compound  space group  system  theory  remark  substitution energy [eV]
wurtzite InP  -  Sb substituting for P, on 1 of 18 sublattice sites  DFT (PBEsol)  -  0.60
Mg2Cd3HgTe6  P-4m2  Bi substituting for Mg, 1 in 8  HSE06 hybrid DFT  doubtful: it includes the strain energy of another functional's geometry  3.41
NbPt2  Immm  Sb substituting for Nb, on 1 of 9 sublattice sites  DFT (PBEsol)  -  2.18
L12 FePd3  -  Pb substituting for Pd, on 1 of 24 sublattice sites  DFT (PBEsol)  -  0.44
SrMgPdAg  R3m  Ni substituting for Pd, on 1 of 8 sublattice sites  HSE06 hybrid DFT  -  1.61
Ga3PSb2  Pmm2  As substituting for Sb (site 3 of 3), on 1 of 8 sublattice sites  r2SCAN meta-GGA  -  -0.34
D03 Fe3Si  -  Au substituting for Si, on 1 of 8 sublattice sites  HSE06 hybrid DFT  doubtful: it includes the strain energy of another functional's geometry  0.83
YTaGe  P4/nmm  In substituting for Ge, on 1 of 8 sublattice sites  PET-MAD-S 1.6 (machine-learned potential)  -  1.34
Cr7Se8  C2/m  S substituting for Se (site 1 of 3), on 1 of 16 sublattice sites  MS-PBEl  doubtful: it includes the strain energy of another functional's geometry  0.35
NbPt12Zn3  P4/mmm  Ag substituting for Pt (site 1 of 5), on 1 of 24 sublattice sites  r2SCAN meta-GGA  -  1.36
ZnMoO4  -  Li substituting for Zn in a sheet, on 1 of 6 sublattice sites  HSE06 hybrid DFT  doubtful: it includes the strain energy of another functional's geometry  1.62
Ba2Au4ZnGa3  C222  Al substituting for Ga (4-fold site), on 1 of 9 sublattice sites  r2SCAN meta-GGA  -  -0.02
In3SeF7  -  Br substituting for F (site 1 of 3) in a sheet, on 1 of 21 sublattice sites  SevenNet-0 (machine-learned potential)  -  1.90
TiRhPtAu  I-4m2  Li substituting for Au, 1 in 8  DFT (PBEsol)  -  -0.22
ScTe  P63/mmc  Cl substituting for Te (site 2 of 2), on 1 of 16 sublattice sites  PET-MAD-S 1.6 (machine-learned potential)  -  0.35
AlB2-type ZrB2  -  Au substituting for Zr, on 1 of 8 sublattice sites  HSE06 hybrid DFT  -  6.83